Calculated properties

| Crystal | System | Method | Remark | Ta–N separation at the saddle point for the bond that breaks [Å] | Lower bound on the saddle-point imaginary frequency [cm^-1] |
|---|---|---|---|---|---|
| bare Ru(0001) slab | reaction Ta(NMe2)5 → Ta(NMe2)4* + NMe2* (Ta(NMe2)5 = pentakis(dimethylamido)tantalum), 1.01 nm² cell | r2SCAN+rVV10 | crowded by its periodic images | 2.84 | 27 |